Within r2SCAN, zinc-site mercury in CaScZn₄ (F4̄3m) (1 in 16) is found to have a substitution energy of 0.05 eV.

Within r2SCAN+SOC, zirconium-site titanium in HfZrAsP (P6₃mc) (1 in 8) (remark: doubtful: it includes the strain energy of another functional's geometry) is found to have a substitution energy of 0.72 eV.

Within r2SCAN, copper-site iron in SrCu₂O₂ (I4₁/amd) (1 in 12) is found to have a substitution energy of 0.29 eV.

Within HSE06, In₂Al₂PAs₃ (P3m1) is found to have a lattice constant a of 4.114 Å and a lattice constant c of 13.57 Å.

MgZnSeTe (R3m) was studied in r2SCAN, where its lattice constant a equals 4.279 Å and its lattice constant c equals 20.91 Å.

Within SCAN+rVV10, neutral platinum on the silicon site (3-fold site) in YPtSi₂ (P2₁/m) (32-atom cell, from the pure elements) (remark: doubtful: it includes the strain energy of another functional's geometry) is found to have a defect formation energy of -1.33 eV.

Within HISS, the Pt₄Zn₃Ga (100) surface (I4/mmm) (8.0 Å film) (remark: doubtful: it includes the strain energy of another functional's geometry) is found to have a surface energy of 1.74 J/m2.

Within PBEsol, Zr substituting for Sc in ScPtNiSn (F-43m) (1 in 8) is found to have a lattice constant a of 6.384 Å, a mean distance from the doped site to its 8 nearest neighbours of 2.727 Å and a change in volume per atom of 0.520 %.

Scandium-site yttrium in double perovskite Ca₂ScOsO₆ (1 in 4) was studied in PBEsol (remark: not the ground state; doubtful: differences from other cells or methods may come from unequal k-meshes, smearings or other settings), where its largest spin moment on one atom equals 1.259 μB.

Within r2SCAN, oxygen-site fluorine (5-fold site) in KNbO₃ (Amm2) (1 in 24) is found to have a theoretical widest gap near the Fermi level of 2.044 eV and a theoretical gap between filled and empty levels of 0.000 eV.

Al3GaSe4TeS (Pm) was studied in HSE06, where its volume equals 28.2 Å³/atom.

the VRh₃Ga₂ (110) surface (P4/mmm) (4.0 Å film) was studied in HSE06, where its work function equals 4.53 eV.